Calculated properties

* a-Ge0.7Si0.3O2 on GaN: DFT-r2SCAN (remark: a learned potential made the glass) gate insulator density ρ_ins 3.10 g cm⁻³, high-frequency dielectric constant of the insulator 2.36
* a-AlTaO4 on 4H-SiC: DFT-r2SCAN (remark: a learned potential made the glass) gate insulator density ρ_ins 5.26 g cm⁻³, high-frequency dielectric constant of the insulator 3.22
* a-Si0.7P0.3O1.84N0.2 on GaN: DFT-r2SCAN (remark: a learned potential made the glass) gate insulator density ρ_ins 2.26 g cm⁻³, high-frequency dielectric constant of the insulator 2.24
* amorphous Hf0.6Ta0.4O1.6N0.4 on GaN: DFT-r2SCAN (remark: a learned potential made the glass) gate insulator density ρ_ins 8.75 g cm⁻³, high-frequency dielectric constant of the insulator 4.81
* a-Ge2Sc2O7 on 4H-SiC: DFT-r2SCAN (remark: a learned potential made the glass) gate insulator density ρ_ins 3.80 g cm⁻³, high-frequency dielectric constant of the insulator 3.32
* a-Zn0.6B0.4O1.2 on GaN: DFT-r2SCAN (remark: a learned potential made the glass) gate insulator density ρ_ins 3.85 g cm⁻³, high-frequency dielectric constant of the insulator 2.88
* amorphous Mg2Ta2O7 on 4H-SiC: DFT-r2SCAN (remark: a learned potential made the glass) gate insulator density ρ_ins 5.99 g cm⁻³, high-frequency dielectric constant of the insulator 3.49
* a-Al0.5La0.5O1.29N0.14 on 4H-SiC: DFT-r2SCAN (remark: a learned potential made the glass) gate insulator density ρ_ins 4.87 g cm⁻³, high-frequency dielectric constant of the insulator 3.64
* amorphous GeO2 on 4H-SiC: DFT-r2SCAN (remark: a learned potential made the glass) gate insulator density ρ_ins 3.56 g cm⁻³, high-frequency dielectric constant of the insulator 2.55
* amorphous Hf0.7Y0.3O1.85 on GaN: DFT-r2SCAN (remark: a learned potential made the glass) gate insulator density ρ_ins 7.86 g cm⁻³, high-frequency dielectric constant of the insulator 4.01
* a-Al0.5La0.5O1.29N0.14 on GaN: DFT-r2SCAN (remark: a learned potential made the glass) gate insulator density ρ_ins 4.87 g cm⁻³, high-frequency dielectric constant of the insulator 3.64